First-principles data

(111)-oriented silicon in which every top surface atom carries one Br atom, etch step (*Si)3SiBr + H2O(g) → (*Si)2SiBr(OH) + *SiH (H2O breaking the Si-Si back bond), in-plane cell area of 1.15 nm² | rev-vdW-DF2//r2SCAN+rVV10 (remark: r2SCAN+rVV10 missed its lab check on barriers; a higher saddle may lie on the way) | activation energy from the adsorbed state 2.60 eV | ΔETS vs. isolated reactants 2.52 eV | reverse barrier height 1.78 eV | effective barrier (largest energy rise from an earlier to a later state along the pathway) 2.60 eV
α-cristobalite SiO2(101) with 4.9 NH2 per nm², reaction N-H* + SiH3(NiPr2) → N-SiH3* + HNiPr2 (first ligand exchange), 1.63 nm² cell | HSE06-D3(BJ)//r2SCAN+rVV10 with a CCSD(T) cluster correction (remark: r2SCAN+rVV10 missed its lab check on barriers; the surface is metastable, as it has a lower form) | activation energy from the adsorbed state 1.43 eV | ΔETS (vs. separated reactants) 0.74 eV | reverse energy barrier from the product state before desorption 1.40 eV | maximum rise in energy from any state to a later one on the full reaction and desorption profile 1.43 eV